Computed values

At the r²SCAN+rVV10 level, the (110) RuPtNiAl₃ surface (No. 99) (d_slab = 4.3 Å) shows a density of states within about 0.2 eV of the Fermi energy of 0.660 states/eV per atom.
According to LDA, Cu3Si (Pm-3m) has a density of states within about 0.2 eV of the Fermi energy of 0.284 states/eV per atom and an average band velocity magnitude at EF of 9.942 10⁵ m/s.
According to PBEsol, Co₂Fe (No. 140) has a density of states within about 0.2 eV of the Fermi energy of 1.131 states/eV per atom, a spin polarization ratio near the Fermi energy of 2.25 % and a largest local magnetic moment (spin contribution) of 1.653 μ_B.
At the r²SCAN level, the (110) TiMo₃ surface (No. 225) (d_slab = 6.6 Å) shows a density of states within about 0.2 eV of the Fermi energy of 1.112 states/eV per atom.
At the HSE06 level, the (112̄0) Hf₄SnC₂Se surface (No. 187) (d_slab = 8.4 Å) shows a density of states within about 0.2 eV of the Fermi energy of 0.341 states/eV per atom.
At the N12 level, the (101) Rh₅Zn₄Si surface (No. 123) (d_slab = 11.6 Å) shows a density of states within about 0.2 eV of the Fermi energy of 0.556 states/eV per atom.
At the r²SCAN level, the (100) MgInAl surface (No. 129) (d_slab = 10.8 Å) shows a density of states within about 0.2 eV of the Fermi energy of 0.494 states/eV per atom.
According to HSE06, the (010) surface of Ca2PtP (Amm2) (6.4 Å film) has a density of states within about 0.2 eV of the Fermi energy of 0.475 states/eV per atom.
At the r²SCAN level, the (110) TaRu₂Fe surface (No. 225) (d_slab = 6.5 Å) shows a density of states within about 0.2 eV of the Fermi energy of 0.675 states/eV per atom, a spin polarization ratio near the Fermi energy of -17.03 % and a largest local magnetic moment (spin contribution) of 3.383 μ_B.
At the rVV10 level, UAs (Fm-3m) shows a density of states within about 0.2 eV of the Fermi energy of 2.331 states/eV per atom, an average band velocity magnitude at EF of 1.420 10⁵ m/s, a spin polarization ratio near the Fermi energy of 66.05 % and a largest local magnetic moment (spin contribution) of 1.913 μ_B. Experiment gives it an ordered moment of 2.2 μB (NaCl type, for U, low-temperature f1A magnetic phase, neutron diffraction).
According to r²SCAN, AuCuSi (No. 216) has a density of states within about 0.2 eV of the Fermi energy of 0.348 states/eV per atom and an average band velocity magnitude at EF of 11.58 10⁵ m/s.
At the BEEF-vdW level, the (100) Ag₇In₃ surface (No. 12) (d_slab = 14.6 Å) (remark: doubtful) shows a density of states within about 0.2 eV of the Fermi energy of 0.353 states/eV per atom.